When Fe substitutional at the S site of freestanding single-layer 2H-MoS2 is calculated with rev-vdW-DF2 (remark: such values missed their lab check), the donor level (+/0) above E_v is 0.65 eV, the donor level (+/0) below E_c is 1.08 eV, the ε(+1/0) vs. vacuum is -5.51 eV, the acceptor level (0/-) above E_v is 1.64 eV, the acceptor level (0/-) below E_c is 0.08 eV and the ε(0/-1) vs. vacuum is -4.52 eV.

When the Si–N bond-breaking reaction between OH⁻ and a cluster mimicking silicon nitride (Si(NHSiH3)(OH)2-NHSiH3) under aqueous conditions (with 3 extra explicit water molecules and 1 M etchant, via an associative route) is calculated with PBE0-D3(BJ)/SMD//B3LYP-D4 (remark: this method missed its lab check; the change with temperature is unreliable; ωB97M-V's Si-N barriers are far below those from measured etch rates), the log₁₀(k_TST/s⁻¹) per bond (80 °C, [etchant] = 1 M) is 2.1.

When Mo(CH3C(O)CHC(CH2)O)(acac) dissociation to Mo(acac) + CH3C(O)CHC(CH2)O (all species adsorbed on Mo(321)) (acac: acetylacetonate) is calculated with optB88-vdW//rev-vdW-DF2 (remark: the same calculation in rev-vdW-DF2 missed its lab check; the barrier may be too low, as DFT didn't follow the whole path), the E_a from the adsorbed reactant is 1.74 eV.

When ZnMe2 adsorbed on bare cubic TaN(100), distorted (molecular adsorption, coverage 0.65 nm⁻²) is calculated with r²SCAN+rVV10 (remark: this method missed its lab check; the thin slab distorts; the surface is metastable, as it has a lower form), the adsorption energy (negative if bound) is -1.26 eV.

When hexafluoroacetylacetone (enol) adsorbed on bare monoclinic HfO2(-111) (molecular adsorption, coverage 0.76 nm⁻²) is calculated with r²SCAN+rVV10 (remark: not checked against measurements; at best metastable, as a reacted form is lower in r2SCAN+rVV10), the adsorption energy (negative if bound) is -2.56 eV.

When the gas-phase dissociative ionization e⁻ + HfEtCl2 → HfEtCl⁺ (rearranged) + Cl + 2 e⁻ is calculated with B2GP-PLYP-D3(BJ)//ωB97X-D3(BJ) (remark: not checked against measurements), the thermochemical threshold E_th(0 K) is 11.79 eV.

We ran PBEsol ΔSCF on r²SCAN+rVV10 geometries on a surface Si atom (bonded to 3 Si, and to O of the adsorbate; 0.4 Å below the adsorbate-free surface's top heavy atom) beside intact adsorbed W(CO)6 on bare Si(100) slab with p(2×2) dimer buckling (at a coverage of 0.85/nm²) (remark: its lab check passed, but had no case like this; at best metastable, as a reacted form is lower) and found that its Si 2p3/2 BE (vs. E_vac of the adsorbate-free surface, one-point calibration to experiment) is 105.31 eV and its silicon 2p3/2 core-electron binding energy shift (ΔCEBE) from the same level in the substrate is 0.97 eV.

When the transition state (TS) of HF(g) + cyclo[OSiH2OSiH2](g) → HOSiH2OSiH2F(g) (singlet path; second reactant: a molecular model of a siloxane ring of two Si; surface modeled: silica) is calculated with ωB97X-D3(BJ), the r_Si–F (forming bond) is 1.92 angstrom and the MBO(Si···F) for the bond being formed is 0.57.

We ran ωB97M-V/SMD//B3LYP-D4 with no outer waters on the aqueous conversion of [Sc(SO4)(H2O)5]⁺ (pentagonal bipyramidal, singlet, ligand bound by 2 sulfuryl O) to [Sc(SO4)(H2O)7]⁺ (square antiprismatic, singlet, ligand bound by 1 sulfuryl O) (balanced by liquid water; ligand, in any protonation state: sulfate) (remark: not checked against measurements) and found that its standard ΔG at 25 °C is 27.9 kJ mol⁻¹.

When the gas-phase reaction Ir(iPr-amd)(chd) + H2 → IrH(chd) + HiPr-amd (chd: 1,3-cyclohexadiene, iPr-amd: N,N'-diisopropylacetamidinato) is calculated with PBE0-D3(BJ) (remark: not checked against measurements), the ΔH_298K for the reaction is 148.4 kJ mol⁻¹ and the entropy change of the reaction at 298 K and 1 bar is 81 J/(mol K).

When Ag substituted at the W position in non-crystalline WN (site-averaged) is calculated with r²SCAN (remark: not checked against measurements; a learned potential made the glass; some hops differ from the host atom's; only 2 sites gave a value; sites were chosen for an easy hop of the host's atom), the difference in vacancy-mediated diffusion activation energy from W self-diffusion, taken as barrier difference less vacancy binding energy is -1.08 eV.

When tricarbonyl(trimethylenemethane)ruthenium adsorbed on a full inhibitor layer of aniline (bound by aniline + OH* → C6H6N* + H2O; 4.5 per nm²), less one molecule per cell, on a-Al2O3 slab with 7.2 surface OH per nm² (A = 1.11 nm² per cell) is calculated with ωB97M-V//r²SCAN+rVV10 (remark: not checked against measurements; one patch of a glass that a learned potential made; the slab has a lower form), the adsorption energy of the intact molecule, negative when bound is -0.56 eV.

When a Si interstitial defect (Si_i) in cubic gallium phosphide (net charge +2 e) is calculated with r²SCAN, the Si self-force constant (same in all directions) is 8.5 eV/Å².

We ran ωB97M-V//ωB97X-D3(BJ) on the gas-phase reaction Si(OCH3)3(CH2CH2CH3) + cyclo[OSiH2OSiH2] → Si(OCH3)2(CH2CH2CH3)(OSiH2OSiH2OCH3) (second reactant: a molecular model of a siloxane ring of two Si; surface modeled: silica) (remark: not checked against measurements) and found that its 298 K reaction enthalpy is -161.2 kJ mol⁻¹, its Gibbs free energy of reaction at 100 °C and 1 bar is -100.9 kJ mol⁻¹, its Gibbs free energy of reaction at 200 °C and 1 bar is -83.4 kJ mol⁻¹, its Gibbs free energy of reaction at 300 °C and 1 bar is -65.8 kJ mol⁻¹ and its Gibbs free energy of reaction at 400 °C and 1 bar is -48.2 kJ mol⁻¹.

We ran HSE on Mo interstitial impurity inside a free-standing trigonal-prismatic (2H) MoSe2 monolayer (remark: such values missed their lab check) and found that its double donor level (2+/+) above E_v is -0.07 eV, its double donor level (2+/+) below E_c is 2.04 eV and its ε(+2/+1) vs. vacuum is -5.79 eV.

When H_i point defect near the interface of a-Al2O3 on a-InGa3Zn2O8 (amorphous Al2O3 layer, 1.9 Å away from interface 1, bonded to 1 oxygen when the charge is +1 and to 1 gallium when it is -1) is calculated with r²SCAN (remark: one site in one model; the H stays a proton, with its electrons on the stack's own atoms; its depth differs with its charge; the same calculation in HSE06 missed its lab check), the effective correlation energy U_eff at charge state 0 is -0.64 eV.